Calculations on Sn on Si's site in NiSi (Pnma) with RPBE (remark: not checked against measurements) yield an E_f − E_f,min for Sn sites, Ni-rich limit bounded by zero native defect formation energy of 0.00 eV, an E_f − E_f,min for Sn sites, Si-rich limit bounded by zero native defect formation energy of 0.00 eV and a formation energy relative to the most stable Sn site, at the midpoint of the chemical potential range of 0.00 eV.
With r²SCAN, we obtain for a Sn atom occupying a Si lattice site (Sn(Si)) in CoSi (P213, cubic) (remark: not checked against measurements) an E_f − E_f,min for Sn sites, Co-rich limit bounded by zero native defect formation energy of 0.00 eV, an E_f − E_f,min for Sn sites, Si-rich limit bounded by zero native defect formation energy of 0.00 eV and a formation energy relative to the most stable Sn site, at the midpoint of the chemical potential range of 0.00 eV.